DFT results

Within optB88-vdW//r2SCAN+rVV10, the reaction O-H* + Y(MeCp)3 → O-Y(MeCp)2* + MeCpH (Y(MeCp)3 = tris(methylcyclopentadienyl)yttrium) at a full inhibitor layer of (dimethylamino)trimethylsilane (bound by SiMe3(NMe2) + H* → SiC3H9* + C2H7N; 2.5 per nm²) on a-HfO2 with a surface OH coverage of 6.7 per nm² (1.19 nm² surface unit cell) (remark: not checked against measurements; a surface atom is drawn up, over an unknown barrier; one patch of a glass that a learned potential made) is found to have an adsorbed-product state energy with respect to the isolated reactants of 0.51 eV and an overall reaction energy, separated reactants to separated products of 1.33 eV.